In₂Cu₂STeSe₂ [C2, no. 5]; MS1; E_mix (ref. Cu₂In₂SSe₃ and Cu₂In₂STe₃, both C2): 5.375 meV atom⁻¹